Simulation summary

Si2H6 adsorption on isolated single-layer h-BN without a substrate, non-dissociative adsorption, θ = 0.74 nm⁻² by rev-vdW-DF2//r2SCAN+rVV10 (remark: not checked against measurements) -> electronic adsorption energy ΔE_ads, exothermic negative -0.28 eV
Ir(hfac)(CO)2 adsorbed on Ir(211) precovered with 2.2 Si per nm², 1.82 nm² cell, hfac: hexafluoroacetylacetonate by RPBE//rev-vdW-DF2 (remark: the same calculation in rev-vdW-DF2 missed its lab check on clean surfaces) -> adsorbate binding energy (negative = attractive) -0.82 eV
SiCl4 adsorbed on Ru/Si-terminated CsCl-type RuSi(110) precovered with 2.1 tmm per nm², 0.97 nm² cell, tmm: trimethylenemethane by optB88-vdW//rev-vdW-DF2 (remark: the same calculation in rev-vdW-DF2 missed its lab check on clean surfaces) -> adsorbate binding energy (negative = attractive) -0.65 eV, shift in adsorption energy vs. the clean surface (positive if weaker) -0.14 eV
HfCp(NMe2)3 adsorbed on hydroxylated monoclinic HfO2(001), with 7.6 bridging OH per nm², non-dissociative adsorption, θ = 0.95 nm⁻² by HSE06-D3//r2SCAN+rVV10 (remark: not checked against measurements; partly dissociated, with a bond stretched by over 18%; at best metastable, as a reacted form is lower in r2SCAN+rVV10) -> electronic adsorption energy ΔE_ads, exothermic negative -1.57 eV